Calculated properties

| Crystal | Space group | System | Method | Result |
|---|---|---|---|---|
| Fe6Al2C | P4/mmm | Mo substituting for Fe (14-fold site), 1 in 24 | DFT-PBEsol | cell length a 3.819 Å; lattice parameter c 6.728 Å; mean dopant–neighbour distance over the 2 closest atoms 2.014 Å; change in average atomic volume 1.420 % |
| C$_{2}$Ge$_{3}$Si$_{5}$ | Cm, #8 | substitutional Sn impurity at the Ge site (site 2 of 3), 1-in-9 replacement | DFT-r2SCAN | density of states within about 0.4 eV of the Fermi energy 0.081 states/eV per atom |
| CoFe$_{2}$Mn | P4/mmm, #123 | - | DFT-PBEsol | cell length a 2.769 Å; lattice parameter c 5.645 Å; density ρ 8.650 g/cm^3; average nearest-neighbor distance 2.412 Å; minimum nearest-neighbour distance 2.410 Å |
| CNNbTa (11-20) surface | R3m, #160 | slab thickness = 4.7 Å | optB88-vdW | workfunction 4.50 eV |